## Ti3V2CrN6 in C2/m
r2SCAN meta-GGA results
remark: doubtful: the reference from which the result counts may be unsound
energy of mixing from TiCrN2 and TiVN2 in the R-3m structure: -1.871 meV/atom